First-principles data

| compound | space group | case | method | remark | result |
|---|---|---|---|---|---|
| ZrCo$_{2}$Ni$_{4}$ | - | film, in (101) orientation,, roughly 11 angstroms thick, using the ordered phase's crystallographic axes, outermost nickel atoms replaced by gold | DFT-HSE06 | - | magnetization M 0.7 μB/atom |
| SrIr$_{2}$Si$_{2}$ | - | film, in (100) orientation,, ~8 Å thick, indexed on the ordered crystal's axes | HISS | - | computed electronic band gap 0.0 eV |
| AgSnCl$_{3}$(0001) | R-3, rhombohedral | 12.0-Å-thick slab | HSE12s | doubtful: it includes the strain energy of another functional's geometry | γ$_{surf}$ 0.0 J/m² |
| Hg$_{2}$Zn$_{8}$S$_{2}$Te$_{3}$Se$_{5}$ | C2, monoclinic | - | DFT (LDA) | - | atomic volume 24 Å³ per atom |
| BaZrAs2O8 | P-3 | Bi substituting for As, 1 in 6 | DFT-HSE06 | doubtful: it includes the strain energy of another functional's geometry | energy of substitution 3.9 eV |
| Sr2O5I | C2 | (001) surface, 16.9 Å film | vdW-DF2 | doubtful: it includes the strain energy of another functional's geometry | γ$_{surf}$ 0.6 J/m² |
| Sr$_{2}$Ni$_{4}$SnSb$_{3}$ | P-4m2, tetragonal | neutral vacancy on the Ni sublattice (site 2 of 3), vs. pure elements, 30 atoms/cell | PET-OMat-S (machine-learned potential) | - | E$_{form}$ 0.3 eV |
| MnAl$_{5}$ | P6$_{3}$22, hexagonal | - | PET-OMat-S (machine-learned potential) | - | atomic volume 14 Å³ per atom |
| TiS2 | P-3m1 | Mg substituting for Ti, 1 in 9 | HSE06+D3(BJ) | - | mean density of states in a window of roughly ±0.4 eV centred on E$_{F}$ 0.256 states/eV per atom |
| BaAu$_{3}$Si(11-20) | R3m, rhombohedral | 16.9-Å-thick slab | HSE03 | doubtful: the cells may differ in a second way, such as a distortion that only some of them made, so their differences needn't come from the stated change | mean density of states in a window of roughly ±0.2 eV centred on E$_{F}$ 0.321 states/eV per atom |
| CaAu$_{2}$Zn$_{2}$Ga$_{2}$ | R-3m, rhombohedral | Ag dopant on an Au site, x_Ag = 25% | DFT-r2SCAN | doubtful: differences from other cells or methods may come from unequal k-meshes, smearings or other settings | lattice parameter a 4.387 Å; c-axis length 24.21 Å; per-atom volume change ΔV/V$_{0}$ -0.059 % |
| V$_{2}$ReMoS$_{8}$ | Pmm2, orthorhombic | neutral interstitial H atom, vs. pure elements, 24 atoms/cell | rVV10 | - | E$_{form}$ 0.1 eV |
| SrTiIr(100) | P4/nmm, tetragonal | 4.3-Å-thick slab | DFT (LDA) | - | computed electronic band gap 0.0 eV |
| Au$_{8}$ZnAl$_{2}$(001) | P-1, triclinic | 13.2-Å-thick slab | DFT-HSE06 | - | workfunction 4.8 eV |
| WPd2Ag | P4/mmm | (110) surface, 7.9 Å film | DFT-HSE06 | - | workfunction 4.3 eV |
| B4AlP3As2 | Imm2 | - | DFT-HSE06 | doubtful: it includes the strain energy of another functional's geometry | enthalpy of formation -0.3 eV/atom |
| CuAlSTe | Cc, monoclinic | I dopant on a Te site, substituted fraction x = 1/10 | DFT-HSE06 | doubtful: a missing or small moment may come from starting with too little spin, or none | computed widest gap in the density of states around E$_{F}$ 2.343 eV; computed gap between the highest occupied and lowest unoccupied levels 0.000 eV |
| Zn$_{2}$HfO$_{4}$(010) | Pbam, orthorhombic | 14.4-Å-thick slab | r2SCAN+rVV10 | - | electron affinity χ 2.9 eV |
| VPt3S2Se6 | - | Rh substituting for Pt (site 3 of 3) in a sheet, 16.7% Rh | r2SCAN+rVV10 | - | electron affinity χ 5.4 eV |
| Mg14GaSn | Amm2 | neutral Ga-on-Mg antisite (site 2 of 7), 32-atom cell | DFT-r2SCAN | - | mean density of states in a window of roughly ±0.4 eV centred on E$_{F}$ 0.369 states/eV per atom |
| Ca$_{2}$Ge$_{3}$O$_{8}$(110) | C2/m, monoclinic | 5.1-Å-thick slab | DFT-r2SCAN | - | ionization potential (IP) 7.2 eV |
| Pd5Ag4 | I4/mmm | (100) surface, 12.6 Å film | PET-MAD-S 1.6 (machine-learned potential) | - | γ$_{surf}$ 1.5 J/m² |
| NbSe2Br2 | C2/m | sheet, 2 layers | rVV10 | - | harmonic average of the effective mass of holes over crystal directions 3.006 m0 |
| NbIr | Pmma, orthorhombic | Zr dopant on a Nb site (site 1 of 2), substituted fraction x = 1/12 | r2SCAN+SOC | - | mean density of states in a window of roughly ±0.4 eV centred on E$_{F}$ 0.857 states/eV per atom |